Simulation summary

AuMnO₂ (space group #12) by GGA-PBEsol -> energy of formation -1.04 eV/atom
SnNi₆Sb (space group #25) by r2SCAN meta-GGA -> shear modulus 64 GPa, Young's modulus 173 GPa
K2NiF4-type NiPr₂O₄ by r2SCAN meta-GGA -> energy of formation -2.86 eV/atom
Zn₂Fe₃B (space group #213) by r2SCAN meta-GGA -> calculated band gap 0.00 eV
Pt₅Rh (space group #164) by r2SCAN meta-GGA -> energy of formation 0.00 eV/atom
Zr2WRu5B2 (space group P4/mbm), (100) surface by r2SCAN meta-GGA -> surface energy 3.03 J/m2
Zr₇N₈ (space group #166) by r2SCAN meta-GGA -> net moment 0.00 μB/atom
HfTaMoC3 (space group Cmcm) by r2SCAN meta-GGA -> bulk modulus 315 GPa